| Compound | Case | Theory | Remark | Result |
|---|---|---|---|---|
| a free-standing (010) film of 6 cation layers cut from polar orthorhombic (Pca21) ZrO2 | polar axis c, with 1 HCl taken up on each face per 27 Å² cell | HSE06 on r2SCAN+rVV10 geometries | not checked against measurements; sensitive to the arrangement of H; the k-mesh can miss a band edge | χ (bulk CBM, two-surface average) 3.54 eV |
| freestanding (101)-oriented HfO2 thin film 8 cation layers thick, cut from the ferroelectric orthorhombic Pca2_1 phase | bulk P ∥ c, clean slab | HSE06 on r2SCAN+rVV10 geometries | not checked against measurements; it may have no barrier to the lower form; only metastable; the k-mesh can miss a band edge | bulk-based EA of the positively polarized surface 0.04 eV; χ (bulk CBM, P⁻ surface) 2.81 eV |
| a free-standing (111) film of 4 cation layers cut from monoclinic (P21/c) Hf0.5Zr0.5O2 | Hf and Zr in alternate planes, bare | one-shot HSE06 on r2SCAN+rVV10 orbitals and geometries | not checked against measurements; the k-mesh can miss a band edge | χ (bulk CBM, two-surface average) 2.58 eV |